{"compound": "amorphous In-Ga oxide (In:Ga = 1:2)", "system": "O atom (bonded to 2 In and 1 Ga at 1.83 to 2.20 Å), defect-free, quenched sample 3", "method": "LAK on r2SCAN geometries", "remark": "such values missed their lab check; a learned potential made the glass", "NQCC C_Q for ¹⁷O [MHz]": 4.82}
{"compound": "a-InGaO (In:Ga = 1:1)", "system": "O atom (neighbours Ga at 1.84 Å (which has 3 O), Ga at 1.87 Å (5 O), In at 2.18 Å (5 O); 3.15 Å from the defect) at an O vacancy holding one H (charge 0; as H on metal; the missing O was bonded to 1 In and 2 Ga; nearest metals Ga at 1.8 Å, In at 2.1 Å, Ga at 2.8 Å, In at 3.5 Å and Ga at 3.7 Å)", "method": "LAK on r2SCAN geometries", "remark": "a learned potential made the glass; it may ionize in a larger cell; this form is never the stable one in HSE06", "atomic s spin population ρs in the PAW sphere [electrons]": 0.007, "spin-up minus spin-down p occupancy of the atom's PAW sphere [electrons]": 0.056}
{"compound": "AlMo3", "space_group": "Pm-3n", "system": "Al-site Ta", "method": "optB86b-vdW on r2SCAN geometries", "remark": "not checked against measurements", "solution energy of Ta relative to bulk Ta and bulk Al [eV]": 1.32}
{"compound": "Ti5Si3", "space_group": "P63/mcm", "system": "H hopping between interstitial positions", "method": "PBEsol on rescaled r2SCAN geometries", "remark": "not checked against measurements", "migration energy for three-dimensional diffusion excluding zero-point energy [eV]": 1.43, "ZPE-corrected 3D migration barrier (ZPE from r2SCAN) [eV]": 1.45}
{"compound": "Al2Pt", "space_group": "Fm-3m", "system": "Os in solid solution, rich limits from the elemental reference phases or the onset of spontaneous vacancy formation, neglecting secondary compound phases", "method": "RPBE on r2SCAN geometries", "remark": "the same calculation in r2SCAN missed its lab check", "activation energy for Al-vacancy-mediated diffusion at equilibrium under Pt-rich conditions, referenced to the most stable site [eV]": 2.27, "activation energy for Al-vacancy-mediated diffusion at equilibrium under Al-rich conditions, referenced to the most stable site [eV]": 6.74}
{"compound": "ZnO", "system": "Zn monovacancy paired with Zn-site Cu, spin-polarized, total moment 4 μB at charge state +1 and 3 μB at charge state 0", "method": "DD-r2SCAN", "remark": "the spin is unsure; a lower electronic state was found; such values missed their lab check", "PL FWHM (0 K, electron capture, initial charge +1) [eV]": 0.43}
{"compound": "rhombohedral LaAlO3", "space_group": "R-3c", "system": "Mn on Al's site, net spin 4 μB at charge 0 and 5 μB at charge -1", "method": "HISS + one-dimensional multiphonon theory with HSE06 coupling", "remark": "depends on where the coupling is taken; such values missed their lab check badly, and real capture can be far faster", "direct non-radiative multiphonon capture cross-section for electrons at 300 K, defect initially in charge state 0 [cm²]": 8.3e-17}
{"compound": "amorphous ZrF4", "system": "ligand transfer F* + AlCl(CH3)2 → Cl* + AlF(CH3)2, which hands Cl to a top Zr atom (originally bonded to 6 F), 1.39 nm² cell", "method": "rev-vdW-DF2//r2SCAN+rVV10", "remark": "not checked against measurements; one site of one small amorphous model", "reactant adsorption energy before reaction (negative means binding) [eV]": -1.29, "reaction energy ΔE = E(separated products) − E(separated reactants) [eV]": 0.03, "ΔE_rxn (separated reactants → adsorbed products, before desorption) [eV]": -1.22, "product desorption energy [eV]": 1.26}
{"compound": "adsorbate-free Mo(110)", "system": "band of the rock of CH3 bonded to N (mixed with the antisymmetric N-C stretch of CH3 bonded to N; the 4th highest in wavenumber of 4 such; one mode per cell) at the reacting site before the step NMe2* → MeN=CH2* + H* (earlier: NMe2 is adsorbed alone), cell covering 1.1 square nanometres", "method": "rev-vdW-DF2", "remark": "such values missed their lab check in r2SCAN+rVV10", "vibrational frequency in the harmonic approximation [cm^-1]": 994}
{"compound": "Ti(N(CH3)2)2Cl2 adsorbed on Al-terminated Al3Ti(110) precovered with 2.9 CH3CH(CH2)CH3 per nm²", "system": "1.4 nm² of surface per periodic cell", "method": "rev-vdW-DF2", "remark": "the search may have missed a lower arrangement of the layer; a rough estimate, and no saddle; the path's top lies elsewhere", "E_pen through the adlayer (relative to the gas phase) [eV]": 0.27}
{"compound": "β-Si3N4(0001) surface terminated with 6.0 NH2 and 6.0 NH per nm²", "system": "band of the scissor of CH2 bonded to C and N (mixed with the antisymmetric deformation of CH3 bonded to C; the higher in wavenumber of 2 such; one mode per cell) at the reacting site before the step N-Hf(NH2)(NEtMe)2* + NH3 → N-Hf(NH2)2(NEtMe)* + HNEtMe (earlier: Hf(NEtMe)4 binds at N-H and loses NEtMe as HNEtMe, then NH3 replaces the grafted group's NEtMe with NH2, releasing HNEtMe), cell covering 1.5 square nanometres", "method": "rev-vdW-DF2", "remark": "such values missed their lab check in r2SCAN+rVV10", "vibrational frequency in the harmonic approximation [cm^-1]": 1460}
{"compound": "zinc-blende GaAs", "space_group": "F-43m", "system": "interstitial Fe, charge +2, spin 2, about C3v symmetry, nucleus: As with 4 Ga at 2.43 to 2.46 Å, 4.7 Å from the atom with the most spin, mean of 3 alike", "method": "PBEsol on HSE06 geometries", "⁷⁵As nuclear quadrupole coupling constant [MHz]": 16.3, "local spin population from Voronoi analysis [electrons]": 0.016}
{"compound": "adsorbate-free Rh(111)", "system": "Al atom (bonded to N, and to 3 Rh of the surface) of intact adsorbed AlH3(NMe3), adsorbate coverage of 1.01 per nm²", "method": "r2SCAN ΔSCF on r2SCAN+rVV10 geometries", "remark": "its lab check passed, but had no case like this; partly dissociated, with a bond stretched by over 18%; its calibration, in a metal, may not carry over", "Al 2p3/2 core-level binding energy (CLBE, Fermi-level reference, aligned to one measured peak) [eV]": 73.34}
{"compound": "AbA BaB AcA CaC stacking configuration of 4-layer MoS2", "system": "stacking listed bottom to top, anions in uppercase", "method": "rev-vdW-DF2", "remark": "not checked against measurements; this method probably binds layers somewhat too strongly", "per-interface interlayer cohesive energy [meV/Å²]": 22.73}
{"compound": "Ir", "space_group": "Fm-3m", "system": "free-standing 5.01 nm thick (100) film, 26 atomic layers, 300 K, current along [011]", "method": "PBEsol on rescaled r2SCAN geometries", "remark": "not checked against measurements", "ballistic Landauer conductance per unit width at μ − EF = -0.2 eV [G₀/nm]": 106, "ballistic Landauer conductance per unit width at μ − EF = -0.1 eV [G₀/nm]": 107, "ballistic Landauer conductance per unit width at μ − EF = +0.1 eV [G₀/nm]": 111, "ballistic Landauer conductance per unit width at μ − EF = +0.2 eV [G₀/nm]": 112}
{"compound": "EtSH adsorbed on α-quartz SiO2(10-10) with 7.6 vicinal silanols per nm²", "system": "molecular adsorption, coverage 0.76 nm⁻²", "method": "r2SCAN+rVV10", "remark": "this method missed its lab check", "adsorption energy E_ads (negative = exothermic) [eV]": -0.51}
{"compound": "gaseous SbMe2(NiPr2)", "system": "name: (diisopropylamido)dimethylantimony", "method": "G0W0@ωB97X-D3(BJ)//ωB97X-D3(BJ)", "remark": "not checked against measurements", "vertical ionization energy from occupied level 2 (counted from the HOMO, degenerate levels as one) [eV]": 8.5, "vertical ionization energy from occupied level 3 (counted from the HOMO, degenerate levels as one) [eV]": 10.7, "vertical ionization energy from occupied level 4 (counted from the HOMO, degenerate levels as one) [eV]": 11.7, "vertical ionization energy from occupied level 5 (counted from the HOMO, degenerate levels as one) [eV]": 12.0, "vertical ionization energy from occupied level 6 (counted from the HOMO, degenerate levels as one) [eV]": 12.6, "vertical ionization energy from occupied level 7 (counted from the HOMO, degenerate levels as one) [eV]": 13.6}
{"compound": "C", "space_group": "Fd-3m", "system": "Si on C's site next to a vacancy of C, charge +1, spin 1/2, about C2h symmetry, nucleus: C with 4 C at 1.52 to 1.55 Å, 1.52 Å from the atom with the most spin, mean of 4 alike", "method": "PBEsol on HSE06 geometries", "isotropic ¹³C hyperfine coupling constant [MHz]": -2.62, "anisotropic ¹³C HFC A_aniso (A∥ = A_iso + 2A_aniso) [MHz]": 1.97, "local spin population from Voronoi analysis [electrons]": 0.011}
{"compound": "H in place of one Co atom 0.9 Å below the Co/Si-terminated CoSi(100) surface", "system": "H sits at the side of the vacancy, whose formation is included", "method": "r2SCAN+rVV10 on rescaled rev-vdW-DF2 geometries", "remark": "the same calculation in rev-vdW-DF2 missed its lab check on pure metals; the slab may have a lower magnetic state; the clean slab may be magnetic", "E_subst(H_Co) relative to ½ H2(g) and ferromagnetic Co(s) [eV]": 0.85}
{"compound": "glassy GeSe2", "system": "reaction Se-Se + CH3OH → Se-OCH3 + H-Se of one molecule with one Se-Se bond, at one 2.38 Å bond picked for a low transition state, with the attacked Se bonded to 1 Ge and 1 Se, and the leaving Se to 1 Ge and 1 Se at an angle of 96° to the bond", "method": "rev-vdW-DF2 on r2SCAN+rVV10 geometries", "remark": "not checked against measurements; a learned potential made the glass; counted from a lower form of the glass", "insertion energy of the intact molecule from the gas phase to a site beside the bond in the empty glass [eV]": -0.64}
{"compound": "joint attack of aqueous H3PO4 and H3O⁺ on cluster-modeled low-k organosilicate (Si(CH3)(OH)2-OSiH3) with Si-O bond rupture", "system": "3 extra waters included explicitly, relative to the preassociated etchant at 1 M, direct path without adduct, other than the lowest found", "method": "LC-ωPBE-D3(BJ)/SMD//B3LYP-D4", "remark": "this method missed its lab check", "ΔG‡ at 25 °C (maximum rise in G from the reactants or any prior minimum) [kJ/mol]": 77.9}
{"compound": "interstitial H in amorphous In-W oxide (In:W = 5:1)", "system": "165-atom sample no. 6", "method": "r2SCAN meta-GGA", "remark": "a learned potential made the glass; not checked against measurements; the RPA puts such levels lower in energy", "position of the (+1/-1) defect level below the bottom of the conduction band (energetically most favourable site for each charge, hydride centres only at -1) [eV]": -0.78, "(+1/-1) charge transition level below the conduction band minimum, between the most stable site of each charge state [eV]": -0.42}
{"compound": "m-HfO2", "system": "Hf-site Ti paired with O-site S, charge +1, spin 1/2, on the O site with 3 Hf at a mean 2.08 Å, about C1 symmetry, nucleus: Hf with 6 O at 2.03 to 2.21 Å and 1 S at 2.87 Å, 2.87 Å from the atom with the most spin", "method": "DD-PBE0 on HSE06 geometries", "remark": "this charge is never the stable one", "local spin population from Voronoi analysis [electrons]": 0.036}
{"compound": "4H-SiC", "space_group": "P63mc", "system": "F on C's site next to Mg on Si's site, 4H polytype, charge -1, on the C site with 4 Si at 1.89 Å and the Si site with 4 C at 1.89 to 1.90 Å", "method": "r2SCAN meta-GGA", "remark": "such values missed their lab check", "Si 2p binding-energy shift from the defect-free crystal in the initial-state approximation (average of 2 atoms 3.2 Å from the defect center) [eV]": -0.64, "initial-state chemical shift of the silicon 2p binding energy for one atom 3.4 Å from the centre of the defect, referenced to the perfect lattice [eV]": -0.62, "Si 2p binding-energy shift from the defect-free crystal in the initial-state approximation (average of 2 atoms 3.7 Å from the defect center) [eV]": -0.64, "initial-state chemical shift of the silicon 2p binding energy for one atom 3.8 Å from the centre of the defect, referenced to the perfect lattice [eV]": -0.57, "initial-state chemical shift of the carbon 1s binding energy for one atom 3.8 Å from the centre of the defect, referenced to the perfect lattice [eV]": 0.08}
{"compound": "H3O⁺-assisted hydrolysis of the W–N bond of WO2(OH)-NHWO2OH (a model cluster for the oxidized tungsten nitride surface) in water", "system": "3 additional explicit water molecules, 1 M etchant, hydrolysis", "method": "ωB97M-V/SMD//B3LYP-D4", "remark": "this method missed its lab check; the change with temperature is unreliable; the metal has fewer neighbors than in many solids, so may react far more easily than its film; the metal may hold too few waters; ωB97M-V's barriers on metals are below measured ones; forms with a further bridge, which can be much lower, were left out", "ΔG‡ at 80 °C (maximum rise in G from the reactants or any prior minimum) [kJ/mol]": 43.9, "log10 of the pseudo-first-order Eyring rate constant per bond in s⁻¹ at 80 °C and 1 mol/L etchant": 6.4, "ΔG‡ at 160 °C (maximum rise in G from the reactants or any prior minimum) [kJ/mol]": 45.4, "log10 of the pseudo-first-order Eyring rate constant per bond in s⁻¹ at 160 °C and 1 mol/L etchant": 7.5}
{"compound": "AlN", "system": "Al-site Hf, charge -1, spin 1, about Cs symmetry, nucleus: Al with 4 N at 1.87 to 1.91 Å, 3.35 Å from the atom with the most spin", "method": "DD-PBE0 on HSE06 geometries", "remark": "the ground state is unsure", "quadrupole coupling constant CQ(²⁷Al) [MHz]": -3.09, "local spin population from Voronoi analysis [electrons]": 0.011}
{"compound": "CdTe", "system": "Te-site Cl paired with Cd-site Ag, charge 0, atom: Cl with 3 Cd at 2.75 to 2.76 Å, part of the defect", "method": "PBEsol ΔSCF on r2SCAN geometries", "remark": "such values missed their lab check, which had only other elements", "ΔEB(Cl 2p) relative to Cl_Te (q = +1) [eV]": -0.25}
{"compound": "bare InP(110)", "system": "etch step CH3Cl(g) → CH3 (on 1 P) + Cl (on 1 In) (CH3Cl breaking its C-Cl bond), 1.47 nm² cell", "method": "transition-state theory on rev-vdW-DF2//r2SCAN+rVV10", "remark": "not checked against measurements", "log10 of the reaction rate per free site (s⁻¹) from the gas at 1 Torr and 25 °C": 0.4, "log10 of the reaction rate per free site (s⁻¹) from the gas at 1 Torr and 250 °C": 1.1, "log10 of the reaction rate per free site (s⁻¹) from the gas at 1 Torr and 600 °C": 1.6, "log10 of the surface reaction rate constant in s⁻¹ at 25 °C, from the adsorbed state": 3.5, "log10 of the surface reaction rate constant in s⁻¹ at 250 °C, from the adsorbed state": 7.2, "log10 of the surface reaction rate constant in s⁻¹ at 600 °C, from the adsorbed state": 9.2}
{"compound": "a single In adatom on bare anatase TiO2(101)", "method": "rev-vdW-DF2", "remark": "the same calculation in r2SCAN+rVV10 missed its lab check on metal adatoms", "adsorption energy relative to the free atom (negative = bound) [eV]": -2.471}
{"compound": "Ag", "space_group": "Fm-3m", "system": "vacancy-mediated Os diffusion, occupying the Ag lattice site, associated with a missing Ag atom", "method": "r2SCAN meta-GGA", "remark": "this method missed its lab check on differences between solutes", "activation energy of diffusion with equilibrium vacancies [eV]": 2.15, "extrinsic diffusion activation energy (fixed vacancy concentration) [eV]": 1.31}
{"compound": "gaseous Fe(C10H16NO2)(hmds) (C10H16NO2 has SMILES CC([O-])=CC(C)=NCC1CCCO1)", "system": "from the solid, SG P21/c, 4 formula units in the primitive cell", "method": "r2SCAN on an unrelaxed geometry taken from a crystal", "energy of the S = 1 state relative to the S = 2 state [kJ/mol]": 100, "energy of the S = 0 state relative to the S = 2 state [kJ/mol]": 260}
{"compound": "BiSbTe3", "space_group": "P2/m", "system": "Bi-site P, ordered alloy", "method": "HSE06 hybrid DFT", "minimum P–Te interatomic distance in charge state 0 [angstrom]": 2.55, "Δr(P) from the lattice site, q = 0 [angstrom]": 0.35}